Within r2SCAN, orthorhombic BaIr<sub>2</sub>H<sub>7</sub> (barium iridium hydride) [Cmmm, No. 65] is found to have a logarithmic mean energy of the phonons that couple in r2SCAN of 59.4 meV, a London penetration depth without defects in r2SCAN of 48 nm, a coherence length without defects in r2SCAN of 747 nm, a spread of the superconducting gap over the Fermi surface in r2SCAN of 139 % and a product of λ and the phonons' mean square energy in r2SCAN of 3172 meV².